With DFT (PBEsol), we obtain for W4Cr9 (space group R-3m) (-1.6% biaxial strain in the (0001) plane) a theoretical band gap Eg of 0.0 eV.
Calculations on Co2Hf2InIr2Sn (space group P-4m2) with DFT (r2SCAN) yield a magnetic moment of 0.4 Bohr magnetons per atom.
With hybrid DFT (HSE06), we obtain for CCrGaZr (space group P3m1) an E_f of -0.4 eV per atom.
With DFT (PBEsol), we obtain for Ag2AuSb4 (space group C2/m) a compression modulus of 81 GPa.
With TASK, we obtain for CoMn2Si3 (space group Cmmm) (remark: not the ground state) a DOS within ~0.2 eV of EF of 0.499 states/eV per atom, an electron spin polarization in an energy window around EF of -18.73 % and a largest on-site spin moment of 2.513 μB.
Calculations on FeO6ZnZr2 (space group R3) with DFT (PBEsol) yield a magnetic moment of 0.4 Bohr magnetons per atom.
With DFT (LDA), we obtain for NbPt5Zn2 (space group I4/mmm) (-3% equibiaxial strain in (001)) a DOS within ~0.2 eV of EF of 0.367 states/eV per atom.
With DFT (PBEsol), we obtain for Al5P3As2 (space group C2) (remark: doubtful) a CBM effective mass of 0.31 m_0.